Computed values

Formula  Symmetry  Case  Functional  Remark  Result  expt.
K16PdTi15S40  P1  -  r²SCANh  -  volume 24.8 Å³ per atom  -
Sr2IrGa  Amm2  -  DFT (r2SCAN)  -  volume 28.3 Å³ per atom  -
Rb2K4SeS2(0001) surface  P-3m1  -  HSE06, as a correction to r²SCAN  about 0.4 eV more on a face of like energy  ionisation energy by HSE06 at the most stable face 3.36 eV; electron affinity by HSE06 0.36 eV  -
Ca5MgSnO8  Immm  -  hybrid DFT (HSE06)  -  computed band gap 4.96 eV  -
Ca3Ga2Te2O12  P1  -  DFT (r2SCAN)  -  shear modulus 81 GPa; Young's modulus 208 GPa  -
LiB18N18  P-3m1  no spin  r²SCAN+D4  -  volume 8.9 Å³ per atom  -
Tl4PbTe3  I4/mcm  -  r²SCAN+rVV10  -  net moment 0.00 μB per atom  -
Sr3MgAu5  Pmmn  -  DFT (r2SCAN)  -  bulk modulus 55 GPa  -
Rb3Al2H3F6  P6_3/m  -  r²SCAN+rVV10  -  net moment 0.00 μB per atom  -
Ca3Mg21Mn4O32  Cmmm  -  r²SCAN+U  -  energy of formation -2.83 eV per atom  -
Fe3Co3B2Sb  P4_2/mcm  -  DFT (PBEsol)  -  density 8.13 g/cm³; energy above competing phases 118 meV/atom; states at Fermi level 0.80 per eV per atom  -
Pd6HgAl(111) surface  Fm-3m  -  DFT (r2SCAN)  -  adsorption energy of whole H2O in r2SCAN -0.38 eV  -
Zr8In  I4/mmm  face: (0 0 1)  DFT (r2SCAN)  -  mean surface energy of the equilibrium shape 1.62 J/m²; share of the equilibrium shape on its main form of face 39 %; flatness of the equilibrium shape 1; elongation of the equilibrium shape 1.02; sphericity of the equilibrium shape 0.95; formation energy of a 5 nm particle 0.199 eV per atom  -
Sc6MgIn  Fm-3m  -  DFT (r2SCAN)  -  density 3.58 g/cm³; cohesive energy 3.69 eV/atom; states at Fermi level 0.803 per eV per atom  -
VO2F  C2/c  -  r²SCAN+U+rVV10  -  shear modulus 27 GPa; Young's modulus 64 GPa  -
Pt3CuAg2(0001) surface  P-3m1  -  r²SCAN+rVV10  -  surface energy 1.57 J/m²  -
BaO  P4/nmm  -  hybrid DFT (HSE06)  -  computed band gap 4.82 eV  BaO (Fm-3m): band gap = 4.2 eV (single crystal)
Sr2Ca4Mn5TiO18  P-3  -  r²SCAN+U  -  energy of formation -2.68 eV per atom  -
Ni6PtGa  Fm-3m  -  DFT (r2SCAN)  -  density 11.13 g/cm³; energy above competing phases 16 meV/atom; cohesive energy 4.71 eV/atom; states at Fermi level 0.64 per eV per atom  -
CaFe2Al8Si2(010) surface  Cmcm  no spin  DFT (r2SCAN)  -  work function 4.57 eV  -
melilite-type Sr2ZnSi2O7  -  -  DFT (r2SCAN)  -  density 4.10 g/cm³; cohesive energy 5.88 eV/atom  -
BeSiAs2  Pna2_1  -  hybrid DFT (HSE06)  -  computed band gap 1.53 eV  -
ReSb5O12(SO4)4(001) surface  P-1  -  DFT (r2SCAN)  -  semilocal ionisation energy 9.47 eV; semilocal electron affinity 7.43 eV  -
YIn7O12  R-3  -  DFT (r2SCAN)  -  bulk modulus 171 GPa  -